{"formula": "tetragonal Ga2AlAs2Sb", "sg": "I-4m2, #119", "case": "+1% biaxial strain in the (001) plane", "xc": "DFT-PBE", "strain energy [meV per atom]": 1.437, "mean biaxial stress (tension positive) [GPa]": 0.925}
{"formula": "M'-GdTaO4", "case": "+4.5% biaxial strain in the (100) plane", "xc": "SevenNet-l3i5 (machine-learned potential)", "strain energy [meV per atom]": 30.76, "mean biaxial stress (tension positive) [GPa]": 7.104}
{"formula": "cubic TiPtSi", "sg": "F-43m, #216", "case": "-1.6% biaxial strain in the (001) plane", "xc": "DFT-r2SCAN", "strain energy [meV per atom]": 6.383, "mean biaxial stress (tension positive) [GPa]": -3.725}
{"formula": "GaN", "case": "+3% biaxial strain in the (0001) plane, other dimensions held", "xc": "DFT-PBEsol", "strain energy [meV per atom]": 27.89, "mean biaxial stress (tension positive) [GPa]": 12.38}
{"formula": "WO3", "sg": "Pm-3m", "case": "-0.75% biaxial strain in the (110) plane", "xc": "SevenNet-0 (machine-learned potential)", "strain energy [meV per atom]": 2.065, "mean biaxial stress (tension positive) [GPa]": -3.101}
{"formula": "rhombohedral K4ZnP2", "sg": "R-3m, #166", "case": "+3% shear strain between [0001] and [1-100]", "xc": "DFT-PBE", "strain energy [meV per atom]": 0.507, "shear stress component [GPa]": 0.157}
{"formula": "monoclinic Cd2Hg2STe3", "sg": "Pm, #6", "case": "+2.4% biaxial strain in the (100) plane", "xc": "DFT-PBEsol", "strain energy [meV per atom]": 4.247, "mean biaxial stress (tension positive) [GPa]": 0.836}
{"formula": "orthorhombic SrZrSi2", "sg": "Amm2, #38", "case": "+1% biaxial strain in the (001) plane", "xc": "DFT-r2SCAN", "remark": "doubtful: it includes the strain energy of another functional's geometry", "strain energy [meV per atom]": -0.137}
{"formula": "tetragonal ordered Ta0.5Nb0.5C", "sg": "P4/mmm, #123", "case": "+1.5% uniaxial strain along [110]", "xc": "PET-OMat-S (machine-learned potential)", "strain energy [meV per atom]": 4.200, "uniaxial stress (+ tensile, − compressive) [GPa]": 7.711}
{"formula": "tetragonal LiInO2", "sg": "I4_1/amd, #141", "case": "+2.4% biaxial strain in the (001) plane", "xc": "PET-OMat-S (machine-learned potential)", "strain energy [meV per atom]": 8.017, "mean biaxial stress (tension positive) [GPa]": 4.335}
{"formula": "α-cristobalite SiO2", "case": "+2% uniaxial strain along [110], other dimensions held", "xc": "Vashishta (force field)", "strain energy [meV per atom]": 0.961, "uniaxial stress (+ tensile, − compressive) [GPa]": 1.127}
{"formula": "orthorhombic Pb2SnTiO6", "sg": "Amm2, #38", "case": "+1% biaxial strain in the (001) plane", "xc": "DFT-PBEsol", "strain energy [meV per atom]": 1.619, "mean biaxial stress (tension positive) [GPa]": 2.158}
{"formula": "rhombohedral Sb2Se2Te", "sg": "R-3m, #166", "case": "+1% biaxial strain in the (0001) plane", "xc": "PBE+D3(BJ)", "strain energy [meV per atom]": 1.366, "mean biaxial stress (tension positive) [GPa]": 0.795}
{"formula": "Zr2PbSiO8", "sg": "I-4m2", "case": "+2.4% uniaxial strain along [001]", "xc": "PET-MAD-S 1.6 (machine-learned potential)", "strain energy [meV per atom]": 7.195, "uniaxial stress (+ tensile, − compressive) [GPa]": 7.622}
{"formula": "hexagonal ordered MnSe0.5Te0.5", "sg": "P-6m2, #187", "case": "-1.2% uniaxial strain along [0001]", "xc": "SevenNet-l3i5 (machine-learned potential)", "strain energy [meV per atom]": 0.196, "uniaxial stress (+ tensile, − compressive) [GPa]": -0.232}
{"formula": "rhombohedral Cs4GaNbBr12", "sg": "R-3m, #166", "case": "+1% uniaxial strain along [1-100]", "xc": "DFT-PBE", "strain energy [meV per atom]": 0.078, "uniaxial stress (+ tensile, − compressive) [GPa]": 0.086}